Calculated properties

| Formula | Space group | System | Theory | Remark | Result |
|---|---|---|---|---|---|
| RuSi (ruthenium monosilicide) | Pm-3m | (111) cleavage, split across an interplanar gap of 0.84 Å, exposing ruthenium on one face and silicon on the opposite face | PBEsol on rescaled r²SCAN geometries | not checked against measurements | Griffith work of fracture after relaxation in a 1×1 in-plane cell (both fracture surfaces together) 4.72 J m⁻²; ideal work of separation W_sep to create two unrelaxed surfaces 5.28 J m⁻²; critical stress σc for rigid cleavage, estimated at the r²SCAN peak-stress opening 33.4 GPa |
| TiSi2 (titanium disilicide) | Fddd | (101) cleavage, C54 crystal, b axis shortest and c longest, split between planes spaced 1.03 Å to give two silicon-terminated surfaces | PBEsol on rescaled r²SCAN geometries | not checked against measurements | Griffith work of fracture after relaxation in a 1×1 in-plane cell (both fracture surfaces together) 4.55 J m⁻²; ideal work of separation W_sep to create two unrelaxed surfaces 4.65 J m⁻²; critical stress σc for rigid cleavage, estimated at the r²SCAN peak-stress opening 33.0 GPa |
| WSi2 (tungsten disilicide) | I4/mmm | (100) cleavage, C11b crystal, 3.21 × 15.60 Å cell with a stepped cleavage surface | r2SCAN meta-GGA | not checked against measurements | relaxed work of separation W_sep for the lowest-energy structure found with r2SCAN (both surfaces combined) 5.34 J m⁻² |
| RhAl (rhodium aluminide) | Pm-3m | (100) cleavage, cleaved with a step, in-plane cell dimensions 4.21 × 4.21 Å | r²SCAN+rVV10 on r²SCAN geometries | not checked against measurements; r2SCAN probably overstates the clean faces' magnetism | relaxed work of separation W_sep for the lowest-energy structure found with r2SCAN (both surfaces combined) 5.47 J m⁻² |
| Al (aluminum) | Fm-3m | (111) cleavage through a layer of substitutional Be on Al sites, Be areal density 3.63 nm⁻², i.e. 1 per 4 in-plane primitive cells, uncharged cell, interlayer spacing 2.30 Å at the cut | r²SCAN+rVV10 on r²SCAN geometries | not checked against measurements | relaxed cleavage energy (sum over both faces) 2.30 J m⁻² |
| Cu (copper) | Fm-3m | decohesion at a (111) layer of interstitial hydrogen atoms, Γ_H = 36.17 nm⁻² (2 per primitive 2D cell), cell charge q = 0, cleaved between atomic planes spaced by 2.06 Å | r²SCAN+rVV10 on r²SCAN geometries | not checked against measurements; the guests by themselves already part the crystal | relaxed cleavage energy (sum over both faces) 0.434 J m⁻² |
| TaC | Fm-3m | cleavage on the (100) plane, cut between atomic planes 2.23 Å apart, with Ta and C outermost on both sides | PBEsol on rescaled r²SCAN geometries | not checked against measurements | Griffith work of fracture after relaxation in a 1×1 in-plane cell (both fracture surfaces together) 3.63 J m⁻²; ideal work of separation W_sep to create two unrelaxed surfaces 4.50 J m⁻²; critical stress σc for rigid cleavage, estimated at the r²SCAN peak-stress opening 39.4 GPa |
| Si (silicon) | Fd-3m | (111) cleavage, interlayer spacing 2.36 Å at the cleavage plane, 3.85 Å × 6.66 Å reconstruction cell | r²SCAN+rVV10 on r²SCAN geometries | not checked against measurements | relaxed work of separation W_sep for the lowest-energy structure found with r2SCAN (both surfaces combined) 3.22 J m⁻² |
| Co (cobalt) | P6_3/mmc | (0001) cleavage through a layer of substitutional As on Co sites, As areal density 4.78 nm⁻², i.e. 1 per 4 in-plane primitive cells, uncharged cell, interlayer spacing 1.98 Å at the cut | r²SCAN+rVV10 on rescaled PBEsol geometries | not checked against measurements | relaxed cleavage energy (sum over both faces) 3.89 J m⁻² |
| Ru (ruthenium) | P6_3/mmc | (0001) cleavage through a layer of substitutional Sc on Ru sites, Sc areal density 3.95 nm⁻², i.e. 1 per 4 in-plane primitive cells, uncharged cell, interlayer spacing 2.13 Å at the cut | r²SCAN+rVV10 on r²SCAN geometries | not checked against measurements | relaxed cleavage energy (sum over both faces) 5.73 J m⁻² |
| NiAl (nickel monoaluminide) | Pm-3m | (310) cleavage, cleaved between atomic layers 0.90 Å apart, each surface terminated by both Ni and Al | r²SCAN+rVV10 on r²SCAN geometries | not checked against measurements; r2SCAN probably overstates the clean faces' magnetism | Griffith work of fracture after relaxation in a 1×1 in-plane cell (both fracture surfaces together) 5.23 J m⁻²; ideal work of separation W_sep to create two unrelaxed surfaces 5.49 J m⁻²; critical stress σc for rigid cleavage, estimated at the r²SCAN peak-stress opening 29.6 GPa |
| Ir (iridium) | Fm-3m | (310) cleavage, interlayer spacing 0.61 Å at the cleavage plane | r²SCAN+rVV10 on r²SCAN geometries | not checked against measurements | Griffith work of fracture after relaxation in a 1×1 in-plane cell (both fracture surfaces together) 7.57 J m⁻²; ideal work of separation W_sep to create two unrelaxed surfaces 8.04 J m⁻²; critical stress σc for rigid cleavage, estimated at the r²SCAN peak-stress opening 46.0 GPa |
| Mo | Im-3m | cleavage on the (211) plane, cut between atomic planes 1.29 Å apart | r2SCAN meta-GGA | not checked against measurements | Griffith work of fracture after relaxation in a 1×1 in-plane cell (both fracture surfaces together) 6.28 J m⁻²; ideal work of separation W_sep to create two unrelaxed surfaces 6.90 J m⁻²; maximum traction under rigid separation 39.5 GPa; opening displacement at peak traction 0.66 Å; unrelaxed cleavage energy per broken bond 0.66 eV |
| TiO2 (titanium dioxide) | P4_2/mnm | (100) cleavage, rutile structure, cleaved between atomic layers 0.50 Å apart, both surfaces O-terminated | r2SCAN meta-GGA | not checked against measurements | Griffith work of fracture after relaxation in a 1×1 in-plane cell (both fracture surfaces together) 1.856 J m⁻²; ideal work of separation W_sep to create two unrelaxed surfaces 3.54 J m⁻²; maximum traction under rigid separation 27.1 GPa; opening displacement at peak traction 0.51 Å; unrelaxed cleavage energy per broken bond 1.50 eV |
| FeAl | Pm-3m | cleavage on the (100) plane, cut between atomic planes 1.42 Å apart, with Fe outermost on one side and Al on the other, reconstructed in a cell of 2.84 × 5.68 Å | PBEsol on rescaled r²SCAN geometries | not checked against measurements | relaxed work of separation W_sep for the lowest-energy structure found with r2SCAN (both surfaces combined) 5.09 J m⁻² |
| Zn (zinc) | P6_3/mmc | (0001) cleavage, interlayer spacing 2.46 Å at the cleavage plane | RPBE on rescaled r²SCAN geometries | not checked against measurements | Griffith work of fracture after relaxation in a 1×1 in-plane cell (both fracture surfaces together) 0.381 J m⁻²; ideal work of separation W_sep to create two unrelaxed surfaces 0.396 J m⁻²; critical stress σc for rigid cleavage, estimated at the r²SCAN peak-stress opening 3.25 GPa |
| Ga2O3 (gallium oxide) | C2/m | (-201) cleavage, β-Ga2O3 structure, b < c < a, β = 104°, corrugated cleavage with an interlock depth of 0.03 Å, both surfaces Ga-terminated | r2SCAN meta-GGA | not checked against measurements | Griffith work of fracture after relaxation in a 1×1 in-plane cell (both fracture surfaces together) 1.893 J m⁻² |
| GaN (gallium nitride) | P6_3mc | (10-10) cleavage, B4 structure, cut through a 1.84 Å interplanar gap, each side ending in Ga and N atoms | PBEsol on rescaled r²SCAN geometries | not checked against measurements | Griffith work of fracture after relaxation in a 1×1 in-plane cell (both fracture surfaces together) 3.55 J m⁻²; ideal work of separation W_sep to create two unrelaxed surfaces 4.57 J m⁻²; critical stress σc for rigid cleavage, estimated at the r²SCAN peak-stress opening 36.1 GPa |
| NbC (niobium carbide) | Fm-3m | (110) cleavage, cleaved with a step, in-plane cell dimensions 4.48 × 6.34 Å | PBEsol on rescaled r²SCAN geometries | not checked against measurements; may be of another magnetic state; may depend on the slab's thickness | relaxed work of separation W_sep for the lowest-energy structure found with r2SCAN (both surfaces combined) 5.16 J m⁻² |
| HfO2 (hafnium oxide) | P2_1/c | (001) cleavage, baddeleyite cell, a < b < c, β = 100°, O/O-terminated cleavage through a 0.21 Å interlayer gap | r²SCAN+rVV10 on r²SCAN geometries | not checked against measurements | Griffith work of fracture after relaxation in a 1×1 in-plane cell (both fracture surfaces together) 4.09 J m⁻²; ideal work of separation W_sep to create two unrelaxed surfaces 5.45 J m⁻²; critical stress σc for rigid cleavage, estimated at the r²SCAN peak-stress opening 39.8 GPa |
| HfN (hafnium nitride) | Fm-3m | (100) cleavage, cleaved between atomic layers 2.26 Å apart, each surface terminated by both Hf and N | RPBE on rescaled r²SCAN geometries | not checked against measurements | Griffith work of fracture after relaxation in a 1×1 in-plane cell (both fracture surfaces together) 2.56 J m⁻²; ideal work of separation W_sep to create two unrelaxed surfaces 3.04 J m⁻²; critical stress σc for rigid cleavage, estimated at the r²SCAN peak-stress opening 27.9 GPa |
| La2O3 | P-3m1 | cleavage on the (0001) plane, A-type structure, cut between atomic planes 1.79 Å apart, with O outermost on both sides | r²SCAN+rVV10 on r²SCAN geometries | not checked against measurements | Griffith work of fracture after relaxation in a 1×1 in-plane cell (both fracture surfaces together) 1.958 J m⁻²; ideal work of separation W_sep to create two unrelaxed surfaces 1.985 J m⁻²; critical stress σc for rigid cleavage, estimated at the r²SCAN peak-stress opening 14.7 GPa |
| RuAl (ruthenium aluminide) | Pm-3m | (110) cleavage, cleaved between atomic layers 2.11 Å apart, each surface terminated by both Ru and Al | r2SCAN meta-GGA | not checked against measurements; r2SCAN probably overstates the clean faces' magnetism | Griffith work of fracture after relaxation in a 1×1 in-plane cell (both fracture surfaces together) 4.88 J m⁻²; ideal work of separation W_sep to create two unrelaxed surfaces 4.89 J m⁻²; maximum traction under rigid separation 35.4 GPa; opening displacement at peak traction 0.55 Å; unrelaxed cleavage energy per broken bond 0.48 eV |
| AuAl2 (purple plague) | Fm-3m | (111) cleavage, fluorite structure, cleaved between atomic layers 1.73 Å apart, both surfaces Al-terminated | r2SCAN meta-GGA | not checked against measurements | Griffith work of fracture after relaxation in a 1×1 in-plane cell (both fracture surfaces together) 2.46 J m⁻²; ideal work of separation W_sep to create two unrelaxed surfaces 2.52 J m⁻²; maximum traction under rigid separation 17.5 GPa; opening displacement at peak traction 0.49 Å; unrelaxed cleavage energy per broken bond 0.49 eV |
| Al3Sc | Pm-3m | cleavage on the (110) plane, L12 structure, cut between atomic planes 1.44 Å apart, with Al and Sc outermost on one side and Al on the other | r²SCAN+rVV10 on r²SCAN geometries | not checked against measurements | Griffith work of fracture after relaxation in a 1×1 in-plane cell (both fracture surfaces together) 3.46 J m⁻²; ideal work of separation W_sep to create two unrelaxed surfaces 3.59 J m⁻²; critical stress σc for rigid cleavage, estimated at the r²SCAN peak-stress opening 20.4 GPa |
| Nb (niobium) | Im-3m | (110) cleavage, interlayer spacing 2.34 Å at the cleavage plane | r²SCAN+rVV10 on r²SCAN geometries | not checked against measurements | Griffith work of fracture after relaxation in a 1×1 in-plane cell (both fracture surfaces together) 4.96 J m⁻²; ideal work of separation W_sep to create two unrelaxed surfaces 5.07 J m⁻²; critical stress σc for rigid cleavage, estimated at the r²SCAN peak-stress opening 26.8 GPa |
| Pt (platinum) | Fm-3m | (111) cleavage through a layer of substitutional Ru on Pt sites, Ru areal density 3.72 nm⁻², i.e. 1 per 4 in-plane primitive cells, uncharged cell, interlayer spacing 2.27 Å at the cut | PBEsol on rescaled r²SCAN geometries | not checked against measurements | relaxed cleavage energy (sum over both faces) 4.03 J m⁻² |
| LiNbO3 (lithium niobate) | R3c | (11-20) cleavage, LiNbO3-type structure, a corrugated cut whose sides interlock by 0.73 Å, with O outermost on both sides | PBEsol on rescaled r²SCAN geometries | not checked against measurements; a lower structure may be missing | Griffith work of fracture after relaxation in a 1×1 in-plane cell (both fracture surfaces together) 2.23 J m⁻² |
| melt-quenched Ta3SiN2 film of about 10 Å thickness between two fcc Rh(111) crystals | - | mean of 3 small samples, listed from the bottom up, close-packed rows parallel, the two leads aligned | r2SCAN meta-GGA | this method missed its lab check; a learned potential made the glass; the parted faces rebuild | relaxed work of separation at the weakest unrelaxed cut 3.38 J m⁻² |
| NiSi | Pnma | cleavage on the (100) plane, MnP-type structure, axes b < a < c, cut between atomic planes 0.87 Å apart, with Ni outermost on one side and Si on the other, reconstructed in a cell of 5.56 × 6.69 Å | r²SCAN+rVV10 on r²SCAN geometries | not checked against measurements; r2SCAN probably overstates the clean faces' magnetism | relaxed work of separation W_sep for the lowest-energy structure found with r2SCAN (both surfaces combined) 4.63 J m⁻² |
| TiC (titanium carbide) | Fm-3m | (111) cleavage, split across an interplanar gap of 1.25 Å, exposing carbon on one face and titanium on the opposite face | r²SCAN+rVV10 on r²SCAN geometries | not checked against measurements; r2SCAN probably overstates the clean faces' magnetism | Griffith work of fracture after relaxation in a 1×1 in-plane cell (both fracture surfaces together) 10.84 J m⁻²; ideal work of separation W_sep to create two unrelaxed surfaces 12.92 J m⁻²; critical stress σc for rigid cleavage, estimated at the r²SCAN peak-stress opening 81.8 GPa |
| LiTaO3 | R3c | cleavage on the (11-20) plane, LiNbO3-type structure, a cut that shares one atomic plane's atoms between the two sides, with Li and Ta outermost on both sides | r2SCAN meta-GGA | not checked against measurements; may depend on the slab's thickness; the slab may have begun to change phase, so it may depend on the thickness | Griffith work of fracture after relaxation in a 1×1 in-plane cell (both fracture surfaces together) 2.87 J m⁻² |